Computed values

With rev-vdW-DF2, we obtain for adsorbed CH<sub>2</sub>C(C)CO on Ru(10-15) a nearest surface Ru distance from adsorbate C of 1.98 angstrom, a nearest surface Ru distance from adsorbate O of 2.19 angstrom, a length of the longest C-C bond within the adsorbed species of 1.48 angstrom, a d(C–H) in the adsorbate of 1.10 angstrom and a d(C–O) in the adsorbate of 1.35 angstrom.